Calculated properties

HSE12s predicts that Co substituting for B in wurtzite BP (P63mc) (1 in 24) has a theoretical maximum bandgap in the neighbourhood of the Fermi energy of 1.258 eV and a theoretical HOMO-LUMO energy gap ΔEHL of 1.258 eV. Experimentally, undoped BP (zinc blende, F-43m) has a band gap of 2.0 eV.
HISS+SOC predicts that orthorhombic GaPt2Sc2(100) surface (Immm) (6.3 Å film) (remark: doubtful: it includes the strain energy of another functional's geometry) has a surface energy σ of 1.8 J m-2.